Computed values

According to r2SCAN, monoclinic Fe2Ni3 (space group C2/m) has a compression modulus of 200 GPa.
At the r2SCAN level, hexagonal ScAl2B6 (space group P6/mmm) shows a compression modulus of 196 GPa.
According to r2SCAN+rVV10, orthorhombic LaSn2 (space group Cmcm) has a compression modulus of 53 GPa.
At the LDA level, hexagonal TiS (space group P-6m2) shows a compression modulus of 168 GPa.